Simulation summary

We ran harmonic transition-state theory on optB88-vdW//rev-vdW-DF2 on cyclo[C(CCH)CHCH(O)CHCHCH]* + O* → cyclo[C(CC)CHCH(O)CHCHCH]* + OH* on Mo(111) (remark: the same calculation in rev-vdW-DF2 missed its lab check on barriers) and found that its log10 of the forward reaction rate per site in s⁻¹ at unit coverages and 200 °C is 2.4, its log10 of the forward reaction rate per site in s⁻¹ at unit coverages and 300 °C is 4.3, its log10 of the forward reaction rate per site in s⁻¹ at unit coverages and 400 °C is 5.6 and its log₁₀(k_−1/s⁻¹), reverse step, per site with θ = 1 for each reacting adsorbate, T = 300 °C is 4.1.
When Ru(CH2C(CH)CH2)(CO)3(ads) → Ru(CO)3(ads) + CH2C(CH)CH2(ads) on Ru(0001) is calculated with harmonic transition-state theory on r2SCAN+rVV10//rev-vdW-DF2 (remark: the same calculation in rev-vdW-DF2 missed its lab check on barriers; a ligand is bound by another atom than usual; only an estimate, as no saddle converged), the lg(k_fwd/s⁻¹) at 200 °C is 7.0, the lg(k_fwd/s⁻¹) at 300 °C is 8.2 and the lg(k_fwd/s⁻¹) at 400 °C is 9.0.
When H loss from Si2H6* to give SiH3SiH2* and H* on the Si-terminated (112) facet of tetragonal-phase MoSi2 already carrying 7.3 O adatoms per nm² (1.24 nm² surface supercell) is calculated with harmonic transition-state theory on r2SCAN+rVV10//rev-vdW-DF2 (remark: the same calculation in rev-vdW-DF2 missed its lab check on clean surfaces' barriers; the surface itself rearranges; the layer rearranges into a lower form than its reference; the layer has a lower arrangement that the search missed; counts from the reactant's rearranged layer; may include a further rebuilding of the surface; a lower path may have been missed), the lg(k_fwd/s⁻¹) at 200 °C is 8.8, the lg(k_fwd/s⁻¹) at 300 °C is 9.4, the lg(k_fwd/s⁻¹) at 400 °C is 9.9 and the log₁₀(k_−1/s⁻¹), reverse step, per site with θ = 1 for each reacting adsorbate, T = 300 °C is 1.7.
We ran harmonic transition-state theory on r2SCAN+rVV10//rev-vdW-DF2 on the dissociation of adsorbed CH3C(CH3)NH2 into adsorbed CH3C(CH3)NH and H on Rh(111) (remark: the same calculation in rev-vdW-DF2 missed its lab check on barriers; the slab's lower magnetic state isn't used) and found that its lg(k_fwd/s⁻¹) at 200 °C is 1.6, its lg(k_fwd/s⁻¹) at 300 °C is 3.6, its lg(k_fwd/s⁻¹) at 400 °C is 5.0 and its log₁₀(k_−1/s⁻¹), reverse step, per site with θ = 1 for each reacting adsorbate, T = 300 °C is 1.3.
When the reaction CN* → C* + N* on Ir(111) is calculated with harmonic transition-state theory on RPBE//rev-vdW-DF2, the lg(k_fwd/s⁻¹) at 200 °C is -4.9, the lg(k_fwd/s⁻¹) at 300 °C is -1.9, the lg(k_fwd/s⁻¹) at 400 °C is 0.2 and the log₁₀(k_−1/s⁻¹), reverse step, per site with θ = 1 for each reacting adsorbate, T = 300 °C is -3.4.
We ran harmonic transition-state theory on r2SCAN+rVV10//rev-vdW-DF2 on the reaction Co(Cp)* → Co* + (Cp)* on Si-terminated CoSi2(111) (remark: the same calculation in rev-vdW-DF2 missed its lab check on barriers) and found that its lg(k_fwd/s⁻¹) at 200 °C is -2.3, its lg(k_fwd/s⁻¹) at 300 °C is 0.4, its lg(k_fwd/s⁻¹) at 400 °C is 2.2 and its log₁₀(k_−1/s⁻¹), reverse step, per site with θ = 1 for each reacting adsorbate, T = 300 °C is 8.5.
We ran harmonic transition-state theory on rev-vdW-DF2 on rhodium–ligand bond scission Rh(CH3NC(CH3)NCH2)* → Rh* + CH3NC(CH3)NCH2* on Al/Rh-terminated RhAl(110) (remark: this method missed its lab check on barriers; an earlier saddle may be higher) and found that its lg(k_fwd/s⁻¹) at 200 °C is 8.7, its lg(k_fwd/s⁻¹) at 300 °C is 9.3, its lg(k_fwd/s⁻¹) at 400 °C is 9.8 and its log₁₀(k_−1/s⁻¹), reverse step, per site with θ = 1 for each reacting adsorbate, T = 300 °C is 9.4.
When the surface reaction CH2NCH2* → CH2NCH* + H* on the Ni-terminated δ-Ni2Si(100) surface (axes b < a < c) is calculated with harmonic transition-state theory on RPBE//rev-vdW-DF2, the lg(k_fwd/s⁻¹) at 200 °C is 4.7, the lg(k_fwd/s⁻¹) at 300 °C is 6.2, the lg(k_fwd/s⁻¹) at 400 °C is 7.3 and the log₁₀(k_−1/s⁻¹), reverse step, per site with θ = 1 for each reacting adsorbate, T = 300 °C is 6.7.
We ran harmonic transition-state theory on rev-vdW-DF2 on CHCHCHCC* dissociation to CCHCHCC* and H* on the Mo/N termination of β-Mo2N(001) (remark: this method missed its lab check on barriers) and found that its lg(k_fwd/s⁻¹) at 200 °C is 4.8, its lg(k_fwd/s⁻¹) at 300 °C is 6.4, its lg(k_fwd/s⁻¹) at 400 °C is 7.5 and its log₁₀(k_−1/s⁻¹), reverse step, per site with θ = 1 for each reacting adsorbate, T = 300 °C is 6.2.